Simulation summary

Ba7Bi8O24 (Pm-3m)
functional: DFT (r2SCAN)
E_form: -1.87 eV per atom

Hf4Zr6Co9AuSn2Bi8 (P-4)
functional: DFT (r2SCAN)
E_form: -0.40 eV per atom